A Va_Sc (q = 0) center (site 1 of 3) in monoclinic Sc₅Y₃N₈ (C2/m) (32-site supercell, all Δμ = 0 relative to the elemental phases) was studied in HSE06 (remark: doubtful: it includes the strain energy of another functional's geometry), where its energy of formation equals 11.00 eV. Within N12, a Va_O (q = 0) center (2-fold site) in orthorhombic AlNiScO₄ (Imma) (28-site supercell, all Δμ = 0 relative to the elemental phases) (remark: not the ground state; doubtful: it includes the strain energy of another functional's geometry) is found to have an energy of formation of 4.89 eV. Within MACE-MPA-0 (machine-learned potential), a Va_Si (q = 0) center (5-fold site) in tetragonal Ni₄La₂GeSi₃ (P4̄m2) (30-site supercell, all Δμ = 0 relative to the elemental phases) is found to have an energy of formation of 2.56 eV. Within rVV10, a neutral O interstitial in YGaI4 (C2/m) (36-atom cell, from the pure elements) is found to have an energy of formation of -1.38 eV. Within HSE06, a Va_Ta (q = 0) center (site 2 of 3) in monoclinic Ta₃Si₅C₈ (Pm) (32-site supercell, all Δμ = 0 relative to the elemental phases) (remark: doubtful: it includes the strain energy of another functional's geometry) is found to have an energy of formation of 2.19 eV. Within HSE06, a Va_Be (q = 0) center (site 1 of 2) in hexagonal RuBe₂ (P6₃/mmc) (36-atom supercell, Be-rich conditions) (remark: doubtful: it includes the strain energy of another functional's geometry) is found to have an energy of formation of 2.15 eV. A Va_Zr (q = 0) center in tetragonal Pt₂Zr₂Mg (P4/mbm) (30-site supercell, all Δμ = 0 relative to the elemental phases) was studied in rev-vdW-DF2 (remark: doubtful: it includes the strain energy of another functional's geometry), where its energy of formation equals 3.58 eV. Within vdW-DF3-opt1, an In_Te (q = 0) center in tetragonal In₃AgSb₂Te₂ (P4̄m2) (32-site supercell, all Δμ = 0 relative to the elemental phases) (remark: doubtful: it includes the strain energy of another functional's geometry) is found to have an energy of formation of 1.55 eV. An Au_Ca (q = 0) center in cubic SnAuLaCa (F4̄3m) (32-site supercell, all Δμ = 0 relative to the elemental phases) was studied in PBEsol, where its energy of formation equals 1.21 eV. A neutral Li-on-Si antisite in LiScNiSi (F-43m) (32-atom cell, from the pure elements) was studied in r2SCAN, where its energy of formation equals 3.44 eV. Within r2SCAN, a Va_Mn (q = 0) center in orthorhombic Ni₅PtMn₂ (Pbam) (32-site supercell, all Δμ = 0 relative to the elemental phases) is found to have an energy of formation of 2.93 eV. A Ga_In (q = 0) center (site 1 of 4) in trigonal Ga₂In₄Se₅S (P3m1) (36-site supercell, all Δμ = 0 relative to the elemental phases) was studied in HSE06+D3(BJ) (remark: doubtful: it includes the strain energy of another functional's geometry), where its energy of formation equals -0.08 eV. A Hf_Ti (q = 0) center in trigonal MoTi₂HfN₄ (P3̄m1) (32-site supercell, all Δμ = 0 relative to the elemental phases) was studied in rMS-RPBEl (remark: doubtful: it includes the strain energy of another functional's geometry), where its energy of formation equals 0.43 eV. An Al_Na (q = 0) center in a sheet of AlNaP₂Se₆ (40-site supercell, all Δμ = 0 relative to the elemental phases) was studied in r2SCAN+D4 (remark: doubtful: it includes the strain energy of another functional's geometry), where its energy of formation equals 2.99 eV. Within HSE06, a neutral Si vacancy in CaIrCoSi2 (I-4m2) (25-atom cell, from the pure elements) (remark: doubtful: it includes the strain energy of another functional's geometry) is found to have an energy of formation of 4.15 eV. A Bᵢ (q = 0) center in monoclinic MoZrPdSe₆ (Cm) (27-site supercell, all Δμ = 0 relative to the elemental phases) was studied in r2SCAN+SOC (remark: doubtful: it includes the strain energy of another functional's geometry), where its energy of formation equals 1.46 eV.